Simulation summary

Co1 La2 Si1 [R3m, rhombohedral]
functional: hybrid DFT (HSE06)
density of states within about 0.4 eV of the Fermi level: 0.563 states/eV per atom

Co1 Mo1 Ni2 Si5 [I-4m2, tetragonal], Re dopant on a Mo site (Re(Mo)), site fraction 1/5
functional: DFT (PBEsol)
density of states within about 0.4 eV of the Fermi level: 0.467 states/eV per atom

SrRu2BGe2 [P4/mmm], Ba substituting for Sr, 1 in 4
functional: vdW-DF-cx
density of states within about 0.4 eV of the Fermi level: 0.431 states/eV per atom

Al5 Ba4 Ga1 Sr1 [P-6m2, hexagonal]
functional: DFT-LDA
density of states within about 0.4 eV of the Fermi level: 0.698 states/eV per atom

Ru1 Ti2 [Cmcm, orthorhombic], neutral Ti antisite on the Ru site (Ti(Ru)), 36-atom host supercell
functional: DFT (PBEsol)
density of states within about 0.4 eV of the Fermi level: 0.877 states/eV per atom

Ga6 La1 Y2 [P-31m, trigonal], Al dopant on a Ga site (Al(Ga)), site fraction 1/18
functional: SG4
density of states within about 0.4 eV of the Fermi level: 0.490 states/eV per atom

ordered RuGe₀.₅Si₀.₅ [Fm-3m, cubic]
functional: DFT (r2SCAN)
density of states within about 0.4 eV of the Fermi level: 0.172 states/eV per atom

Al1 Cu3 Ni4 [Pmm2, orthorhombic]
functional: DFT-LDA
density of states within about 0.4 eV of the Fermi level: 0.795 states/eV per atom

F6 Li1 W1 [Fm-3m, cubic], O dopant on a F site (O(F)), site fraction 1/24
functional: DFT (PBEsol)
density of states within about 0.4 eV of the Fermi level: 0.824 states/eV per atom

Mg3CdPdPtCu6 [R3m]
functional: BEEF-vdW
density of states within about 0.4 eV of the Fermi level: 0.313 states/eV per atom

Hf4Mn [I4/m]
functional: DFT-LDA
density of states within about 0.4 eV of the Fermi level: 1.069 states/eV per atom

Re2 Ta2 W3 [Cm, monoclinic]
functional: BEEF-vdW
density of states within about 0.4 eV of the Fermi level: 0.520 states/eV per atom

Fe1 Ga1 Se8 V3 [R3m, rhombohedral], neutral vanadium monovacancy (v(V)), 26-atom host supercell
functional: OFR2
remark: doubtful: the cells may differ in a second way, such as a distortion that only some of them made, so their differences needn't come from the stated change
density of states within about 0.4 eV of the Fermi level: 0.432 states/eV per atom
spin polarisation near the Fermi level: 17.48 %
net spin moment of the cell: 10.93 μB
largest spin moment on one atom: 2.406 μB

La2 Pt3 Si4 V1 [P-4m2, tetragonal], neutral interstitial Pt (Ptᵢ), 30-atom host supercell
functional: r2SCAN+rVV10
remark: doubtful
density of states within about 0.4 eV of the Fermi level: 0.439 states/eV per atom
spin polarisation near the Fermi level: 3.27 %
net spin moment of the cell: 2.267 μB
largest spin moment on one atom: 1.922 μB

Ir7 Rh1 [Fm-3m, cubic], neutral Rh monovacancy (V(Rh)), 32-atom host supercell
functional: r2SCAN+SOC
density of states within about 0.4 eV of the Fermi level: 1.025 states/eV per atom

La1 Mg1 Ru1 [P31m, trigonal], Ni dopant on a Ru site (Ni(Ru)) (next to 3 La and 6 Mg), site fraction 1/9
functional: r2SCAN+rVV10
density of states within about 0.4 eV of the Fermi level: 0.524 states/eV per atom

ordered HfSSe₀.₅Te₀.₅ [P1, triclinic]
functional: r2SCAN+D3(BJ)
density of states within about 0.4 eV of the Fermi level: 0.140 states/eV per atom

Sc₂C (discandium carbide) [P-3m1, trigonal], Ca dopant on a Sc site (Ca(Sc)), site fraction 1/18
functional: optB86b-vdW
density of states within about 0.4 eV of the Fermi level: 0.821 states/eV per atom

Zr2PtNiGe4 [Pm], Ga substituting for Ge (next to 2 Ni and 1 Pt), 1 in 16
functional: DFT-LDA
density of states within about 0.4 eV of the Fermi level: 0.435 states/eV per atom

La1 Li3 Nb4 O12 [Im-3, cubic], Bi dopant on a Nb site (Bi(Nb)), site fraction 1/8
functional: HSE12
density of states within about 0.4 eV of the Fermi level: 0.080 states/eV per atom

Mo1 Nb2 S8 Ta1 [Pmm2, orthorhombic], neutral S monovacancy (V(S)) (site 3 of 4), 24-atom host supercell
functional: OFR2
remark: doubtful: the average over energy may be far from the value at the Fermi level itself, and can even change the other way
density of states within about 0.4 eV of the Fermi level: 0.519 states/eV per atom

ordered Si₀.₅Ge₀.₅Bi₃O₇ [C2, monoclinic]
functional: DFT (r2SCAN)
density of states within about 0.4 eV of the Fermi level: 0.270 states/eV per atom

η-Ti₃Cu₃O, Ge dopant on a Cu site (Ge(Cu)) (12-fold site), site fraction 1/12
functional: hybrid DFT (HSE06)
remark: doubtful: the average over energy may be far from the value at the Fermi level itself, and can even change the other way
density of states within about 0.4 eV of the Fermi level: 0.600 states/eV per atom

Cu6 O8 Y1 [Fm-3m, cubic], neutral O monovacancy (V(O)), 60-atom host supercell
functional: hybrid DFT (HSE06)
remark: doubtful: a missing or small moment may come from starting with too little spin, or none
density of states within about 0.4 eV of the Fermi level: 0.304 states/eV per atom

La2AuSb4 [P-4m2], neutral Au vacancy, 28-atom cell
functional: hybrid DFT (HSE06)
density of states within about 0.4 eV of the Fermi level: 0.337 states/eV per atom

AgRh5Se8 [I-4m2], neutral Rh vacancy (6-fold site), 28-atom cell
functional: BEEF-vdW
density of states within about 0.4 eV of the Fermi level: 0.562 states/eV per atom

Zn3 Zr2 [P4/mbm, tetragonal], neutral interstitial Zr (Zrᵢ), 30-atom host supercell
functional: DFT (r2SCAN)
density of states within about 0.4 eV of the Fermi level: 0.610 states/eV per atom

Ca2 Mg1 Ni2 [P4/mbm, tetragonal], neutral Ni monovacancy (V(Ni)), 30-atom host supercell
functional: hybrid DFT (HSE06)
density of states within about 0.4 eV of the Fermi level: 0.459 states/eV per atom

Mg1 Pt2 Sn1 Sr1 [I-4m2, tetragonal], neutral Pt monovacancy (V(Pt)), 25-atom host supercell
functional: hybrid DFT (HSE06)
density of states within about 0.4 eV of the Fermi level: 0.408 states/eV per atom

Cr5 Mg1 S8 [I-4m2, tetragonal], neutral interstitial Mg (Mgᵢ), 28-atom host supercell
functional: TM
density of states within about 0.4 eV of the Fermi level: 0.218 states/eV per atom
spin polarisation near the Fermi level: 40.10 %
net spin moment of the cell: 33.71 μB
largest spin moment on one atom: 3.688 μB

Ge4 Si1 Ta3 [P-43m, cubic]
functional: SCAN
density of states within about 0.4 eV of the Fermi level: 0.734 states/eV per atom

C5 Hf6 [R-3m, rhombohedral], neutral Hf monovacancy (V(Hf)) (site 2 of 3), 33-atom host supercell
functional: GAM
density of states within about 0.4 eV of the Fermi level: 0.323 states/eV per atom